DFT results

1. rhombohedral Ga3FeO6 in R3: DFT-PBE (remark: doubtful: it includes the strain energy of another functional's geometry) enthalpy of mixing ΔH_mix from the R-3c end members Fe2O3 and Ga2O3 18.38 meV atom⁻¹
2. Na2HCl, slab cut parallel to the (11-20) plane, slab thickness ca. 7 Å, Miller indices {110} in the underlying cubic lattice, F substitution at the outermost Cl positions: HSEsol CBM depth below vacuum 1.0 eV